Calculated properties

| Crystal | Symmetry | Case | Method | Remark | Computed band gap Eg [eV] | experiment |
|---|---|---|---|---|---|---|
| zinc-blende CdTe | - | under +4.5% shear between [001] and [110] | B3LYP | - | 1.65 | unstrained CdTe (F-43m): band gap 1.45 eV (bulk) |
| ordered Mg₀.₂₅Zn₀.₂₅Hg₀.₅Te | I4̄2m | +3% biaxial strain parallel to (001), zero out-of-plane strain | DFT-HSE06 | - | 0.96 | - |
| Cu₅Fe₃ | P2/m | - | DFT-r2SCAN | - | 0.00 | - |
| Pb₂LiNaS₃ | Cm | - | DFT-PBEsol | - | 0.99 | - |
| CoAu₂GeS₄ | Pmn2₁ | - | DFT-HSE06 | not the ground state | 1.36 | - |
| Pd₂Te | P6₃/mmc | - | optB88-vdW | - | 0.00 | - |
| ordered Mg₀.₂Zn₀.₈S₀.₆Se₀.₄ | Imm2 | - | DFT-r2SCAN | - | 2.45 | - |
| ZrRuCoGe | F-43m | - | DFT-HSE06 | - | 0.00 | - |